{"formula": "Li2Cu3Ni3", "sg": "Fmmm, #69", "xc": "PBEsol+DMFT", "largest lasting moment of a d shell in the paramagnet [μB]": 0.251, "largest instantaneous moment of a d shell [μB]": 0.977, "mass enhancement of the quasiparticles": 1.747}
{"formula": "WNi4", "sg": "I4/mmm, #139", "case": "at the lattice parameters of WRh4", "xc": "PBEsol+DMFT", "largest lasting moment of a d shell in the paramagnet [μB]": 0.518, "largest instantaneous moment of a d shell [μB]": 1.064, "mass enhancement of the quasiparticles": 2.481}
{"formula": "Nb3Mo", "sg": "Cmcm, #63", "xc": "PBEsol+DMFT", "largest lasting moment of a d shell in the paramagnet [μB]": 0.128, "largest instantaneous moment of a d shell [μB]": 1.763, "mass enhancement of the quasiparticles": 1.107}
{"formula": "MnAl2Si", "sg": "P63/mmc, #194", "xc": "PBEsol+DMFT", "largest lasting moment of a d shell in the paramagnet [μB]": 0.254, "largest instantaneous moment of a d shell [μB]": 1.827, "mass enhancement of the quasiparticles": 1.273}
{"formula": "iron monophosphide (FeP)", "sg": "I41md, #109", "xc": "PBEsol+DMFT", "largest lasting moment of a d shell in the paramagnet [μB]": 0.644, "largest instantaneous moment of a d shell [μB]": 1.746, "mass enhancement of the quasiparticles": 1.877}
{"formula": "manganese(II) telluride (MnTe)", "sg": "Cmc21, #36", "case": "biaxially strained by +2.4% in the (100) plane", "xc": "PBEsol+DMFT", "largest lasting moment of a d shell in the paramagnet [μB]": 4.768, "largest instantaneous moment of a d shell [μB]": 4.792}
{"formula": "MnGa2S4", "sg": "I-4", "case": "+1.5% biaxial strain in the (001) plane", "xc": "PBEsol+DMFT", "largest lasting moment of a d shell in the paramagnet [μB]": 4.792, "largest instantaneous moment of a d shell [μB]": 4.814}
{"formula": "TiTa3Si2", "sg": "Fmm2, #42", "case": "biaxially strained by +1.5% in the (001) plane", "xc": "PBEsol+DMFT", "largest lasting moment of a d shell in the paramagnet [μB]": 0.102, "largest instantaneous moment of a d shell [μB]": 1.609, "mass enhancement of the quasiparticles": 1.046}
{"formula": "vanadium disulfide (VS2)", "sg": "R-3m, #166", "case": "biaxially strained by +1.6% in the (0001) plane", "xc": "PBEsol+DMFT", "largest lasting moment of a d shell in the paramagnet [μB]": 0.423, "largest instantaneous moment of a d shell [μB]": 1.828, "mass enhancement of the quasiparticles": 1.434}
{"formula": "Hf2IrNi3", "sg": "R-3m", "xc": "PBEsol+DMFT", "largest lasting moment of a d shell in the paramagnet [μB]": 0.071, "largest instantaneous moment of a d shell [μB]": 1.052, "mass enhancement of the quasiparticles": 1.213}
{"formula": "ScRhZn4", "sg": "F-43m", "case": "-1.2% uniaxial strain along [001]", "xc": "PBEsol+DMFT", "largest lasting moment of a d shell in the paramagnet [μB]": 0.002, "largest instantaneous moment of a d shell [μB]": 1.110}
{"formula": "CoNi2Ga", "sg": "P4/mmm, #123", "case": "ε_[001] = -3%, uniaxial", "xc": "PBEsol+DMFT", "largest lasting moment of a d shell in the paramagnet [μB]": 1.287, "largest instantaneous moment of a d shell [μB]": 1.710, "mass enhancement of the quasiparticles": 3.521}
{"formula": "L10 FePt", "sg": "P4/mmm", "case": "+1% uniaxial strain along [100]", "xc": "PBEsol+DMFT", "largest lasting moment of a d shell in the paramagnet [μB]": 2.689, "largest instantaneous moment of a d shell [μB]": 2.886}
{"formula": "Nb2OsNiSn2", "sg": "I-42d, #122", "xc": "PBEsol+DMFT", "largest lasting moment of a d shell in the paramagnet [μB]": 0.047, "largest instantaneous moment of a d shell [μB]": 1.727}
{"formula": "HfNb3N4", "sg": "Pmm2, #25", "xc": "PBEsol+DMFT", "largest lasting moment of a d shell in the paramagnet [μB]": 0.135, "largest instantaneous moment of a d shell [μB]": 1.578, "mass enhancement of the quasiparticles": 1.076}
{"formula": "MoNi3Zn2", "sg": "P4/mmm", "xc": "PBEsol+DMFT", "largest lasting moment of a d shell in the paramagnet [μB]": 0.080, "largest instantaneous moment of a d shell [μB]": 1.770, "mass enhancement of the quasiparticles": 1.275}
{"formula": "CuAuMnGeSe4", "sg": "I-4, #82", "xc": "PBEsol+DMFT", "largest lasting moment of a d shell in the paramagnet [μB]": 4.483, "largest instantaneous moment of a d shell [μB]": 4.528}
{"formula": "MnCu4In", "sg": "F-43m, #216", "xc": "PBEsol+DMFT", "largest lasting moment of a d shell in the paramagnet [μB]": 3.687, "largest instantaneous moment of a d shell [μB]": 3.793}
{"formula": "triiron silicide (Fe3Si)", "sg": "Fm-3m, #225", "case": "ε_[110] = -3.6%, uniaxial", "xc": "PBEsol+DMFT", "largest lasting moment of a d shell in the paramagnet [μB]": 2.275, "largest instantaneous moment of a d shell [μB]": 2.567}
{"formula": "MgWRh2", "sg": "P4/mmm", "xc": "PBEsol+DMFT", "largest lasting moment of a d shell in the paramagnet [μB]": 0.063, "largest instantaneous moment of a d shell [μB]": 1.175, "mass enhancement of the quasiparticles": 1.059}
{"formula": "Co2HfSi2", "sg": "I4/mmm", "xc": "PBEsol+DMFT", "largest lasting moment of a d shell in the paramagnet [μB]": 0.121, "largest instantaneous moment of a d shell [μB]": 1.347, "mass enhancement of the quasiparticles": 1.239}
{"formula": "TiNbP2", "sg": "P-3m1, #164", "xc": "PBEsol+DMFT", "largest lasting moment of a d shell in the paramagnet [μB]": 0.224, "largest instantaneous moment of a d shell [μB]": 1.737, "mass enhancement of the quasiparticles": 1.205}
{"formula": "MnFe2In", "sg": "Fm-3m", "xc": "PBEsol+DMFT", "remark": "not the ground state", "largest lasting moment of a d shell in the paramagnet [μB]": 3.382, "largest instantaneous moment of a d shell [μB]": 3.581}
{"formula": "InNbO4", "sg": "P2/c", "xc": "PBEsol+DMFT", "largest lasting moment of a d shell in the paramagnet [μB]": 0.000, "largest instantaneous moment of a d shell [μB]": 1.355}